DFT results

At the r2SCAN level, orthorhombic CoPd2Sn3Te3 (Pca21) shows a shear modulus of 38 GPa and a Young's modulus of 100 GPa. According to r2SCAN, hexagonal CaMn6Sn6 (P6/mmm) has a shear modulus of 47 GPa and a Young's modulus of 111 GPa. According to r2SCAN, tetragonal AsBa2Se (I41/amd) has a shear modulus of 11 GPa and a Young's modulus of 31 GPa. According to r2SCAN, rhombohedral Hf4N6Sc5 (R-3m) has a shear modulus of 126 GPa and a Young's modulus of 307 GPa. At the r²SCAN+rVV10 level, Np2Te3 (R-3m) shows a shear modulus of 13 GPa and a Young's modulus of 33 GPa. According to r2SCAN, orthorhombic Bi3Rh (Pnma) has a shear modulus of 14.9 GPa and a Young's modulus of 40 GPa. According to r2SCAN, cubic Co15Ga16Mo16 (I-43m) has a shear modulus of 92 GPa and a Young's modulus of 238 GPa. According to r2SCAN, orthorhombic FHOZn (Pnma) has a shear modulus of 33 GPa and a Young's modulus of 89 GPa. According to r²SCAN+rVV10, Ga7AlSb8 (F-43m) has a shear modulus of 34 GPa and a Young's modulus of 86 GPa. According to r²SCAN+D4, monoclinic AsTe2 (C2) has a shear modulus of 8 GPa and a Young's modulus of 20 GPa. According to r²SCAN+U, rhombohedral MoO6Sc3 (R-3) has a shear modulus of 75 GPa and a Young's modulus of 197 GPa. According to r2SCAN, MnFe3SiTe2Cl2 (P3m1) has a shear modulus of 10 GPa and a Young's modulus of 28 GPa. According to r2SCAN, orthorhombic BNdNi4 (Imma) has a shear modulus of 77 GPa and a Young's modulus of 200 GPa. At the r²SCAN+U level, orthorhombic Cr7Ga5O17 (Cmcm) shows a shear modulus of 55 GPa and a Young's modulus of 145 GPa. At the r²SCAN+rVV10 level, rhombohedral ordered In0.5Ga0.5Te (R3m) shows a shear modulus of 15 GPa and a Young's modulus of 37 GPa. At the r2SCAN level, monoclinic Ba4Ge3O14PbZn2 (P21) shows a shear modulus of 31 GPa and a Young's modulus of 81 GPa. At the r2SCAN level, hexagonal CNV2 (P63/mmc) shows a shear modulus of 226 GPa and a Young's modulus of 547 GPa. According to r2SCAN, trigonal CsHf6N12Zr3 (P-31m) has a shear modulus of 29 GPa and a Young's modulus of 77 GPa. According to r²SCAN+rVV10, MgNiTe (F-43m) has a shear modulus of 52 GPa and a Young's modulus of 132 GPa. At the r2SCAN level, cubic CMn6Sn2 (Fm-3m) shows a shear modulus of 64 GPa and a Young's modulus of 155 GPa. According to r2SCAN, orthorhombic Al2H3N3 (Cmc21) has a shear modulus of 51 GPa and a Young's modulus of 121 GPa. At the r²SCAN+U level, LiLa2FeO6 (R-3) shows a shear modulus of 65 GPa and a Young's modulus of 166 GPa. At the PBEsol level, trigonal CCdTa2 (P-3m1) shows a shear modulus of 96 GPa and a Young's modulus of 244 GPa. At the r²SCAN+rVV10 level, K2VSbSe2S3 (Pm) shows a shear modulus of 7 GPa and a Young's modulus of 19 GPa. According to r²SCAN+rVV10, rhombohedral ordered CaTe0.2Se0.8 (R-3m) has a shear modulus of 35 GPa and a Young's modulus of 85 GPa. At the r2SCAN level, monoclinic O3PbZr (P21/c) shows a shear modulus of 33 GPa and a Young's modulus of 81 GPa. At the r²SCAN+rVV10 level, wurtzite Ge0.5Si0.5 shows a shear modulus of 64 GPa and a Young's modulus of 153 GPa. According to r²SCAN+rVV10, monoclinic ordered Ba0.5Sr0.5I2 (P2/m) has a shear modulus of 5 GPa and a Young's modulus of 14 GPa. At the r2SCAN level, monoclinic O6PbTi2 (C2/m) shows a shear modulus of 65 GPa and a Young's modulus of 173 GPa. At the r2SCAN level, rhombohedral AuInPd3Zn3 (R3m) shows a shear modulus of 27 GPa and a Young's modulus of 76 GPa. At the r2SCAN level, orthorhombic Sr2Ge (Pnma) shows a shear modulus of 18 GPa and a Young's modulus of 45 GPa. According to r2SCAN, MgAl3SnN5 (P21) has a shear modulus of 99 GPa and a Young's modulus of 250 GPa.